Computed values

rev-vdW-DF2//r²SCAN+rVV10 gives the ligand transfer F* + AlCl(CH3)2 → Cl* + AlF(CH3)2, which hands Cl to a top Zn atom (originally bonded to 4 F and 1 O; already with 1 Cl in place of as many F) on fluorine-passivated wurtzite ZnO(10-10) with 11.9 fluorine atoms per nm² (1.34 nm² cell) (remark: not checked against measurements; the surface is metastable, as it has a lower form) an energy of the most strongly bound state found relative to the separated reactants of -2.17 eV and a reaction energy from the most strongly bound state found to the separated products of 1.50 eV.